First-principles data

compound; symmetry; system; method; remark; result
Sm(OH)3; P63/m; -; HSE06+D3; 4f levels left out; calculated band gap 5.55 eV
yttrium scandium boride YScB4; P6/mmm; -; r2SCAN; -; bulk elastic modulus 180 GPa
CaIn; I4/mmm; -; r2SCAN; -; "λ⟨ω²⟩ (r2SCAN, with any SOC correction) 56 meV²; r2SCAN logarithmically averaged phonon energy ħω_log, with the spin-orbit coupling correction if any 10.4 meV"
strontium azide (Sr(N3)2); Fddd; wavelength: 589; HSE06 with independent particles, at 589 nm; -; "HSE06 refractive index at 589 nm (for photon energies below the direct gap) 1.88; HSE06 birefringence at 589 nm (if below the direct band gap) 0.639"
zirconium thallium oxide Zr3TlO; Cmcm; -; the bands' velocities (r2SCAN, with PBEsol's spin-orbit correction); -; bare plasma frequency from the r2SCAN functional, after any correction for spin-orbit effects 2.96 eV
ordered Cd0.75Zn0.25Se; P-43m; -; Boltzmann equation in r2SCAN; -; "proportion of κL due to wave-like phonon tunnelling at 300 K (Boltzmann equation, r2SCAN) 2.64 %; lattice thermal conductivity anisotropy ratio κ_max/κ_min at 300 K (BTE, r2SCAN) 1.00; lattice thermal conductivity along the least conductive direction at 300 K (BTE, r2SCAN) 5.75 W m-1 K-1; mean phonon Γ/ω at 300 K (r2SCAN BTE) 2.35 %; average lattice thermal conductivity at 300 K from the Boltzmann transport equation with r2SCAN 5.75 W m-1 K-1; direction-averaged κL (r2SCAN, 300 K, 20 nm grains) 1.42 W m-1 K-1"
ScB3O6; C2; -; HSE06; -; calculated Eg^dir 6.56 eV
calcium gallium oxide CaGa12O19; P6_3mc; -; r2SCAN; -; average volume per atom 10.3 Å^3/atom